Calculated properties

At the r2SCAN meta-GGA level, NaTl-type LiGa shows a Voigt–Reuss–Hill shear modulus of 38.88 GPa, an isotropic Young's modulus in the Voigt–Reuss–Hill (VRH) scheme of 92.84 GPa, a single-crystal elastic constant C11 of 80.62 GPa, a single-crystal elastic constant C12 of 35.55 GPa, a single-crystal elastic constant C44 of 56.01 GPa and a directionally averaged resistivity–mean free path product of 79.17 10⁻¹⁶ Ω m².